First-principles data

According to Boltzmann equation in PET-MAD, on a structure that the potential relaxed and DFT didn't, trigonal KCuHgSiTe4 (P3_1) (temperature: 300) has a share of the lattice thermal conductivity that is tunnelling between modes at 300 K by the Boltzmann equation in a learned potential of 42.63 %, a share of the heat-carrying phonons' scattering that is by four-phonon collisions at 300 K by the Boltzmann equation in a learned potential of 15.4 %, a free path beyond which half of the heat is carried at 300 K by the Boltzmann equation in a learned potential of 18.7 nm, a lattice thermal conductivity along a at 300 K by the Boltzmann equation in a learned potential of 0.30 W/(m K), a lattice thermal conductivity along b at 300 K by the Boltzmann equation in a learned potential of 0.30 W/(m K) and a lattice thermal conductivity along c at 300 K by the Boltzmann equation in a learned potential of 0.31 W/(m K). At the r²SCAN level, rhombohedral Ni2MnS3 (R-3c) shows an energy of formation of -0.67 eV/atom. According to r²SCAN, tetragonal SrNiGa6 (P4/mmm) has a phonon-limited resistivity at 300 K along the best direction in r2SCAN of 11.56 μΩ cm, a ratio of the highest to the lowest resistivity by direction in r2SCAN of 2.61, a phonon-limited resistivity at 77 K by Ziman's formula in r2SCAN of 2.56 μΩ cm, a rise of the phonon-limited resistivity with temperature at 300 K in r2SCAN of 0.355 % per K, a Drude lifetime of the electrons at 300 K in r2SCAN of 11.0 fs and a plasma energy in r2SCAN of 5.53 eV. At the r²SCAN level, the (-311) surface plane of triclinic Gd3Y13O24 (P1) shows a surface energy of 1.07 J/m2.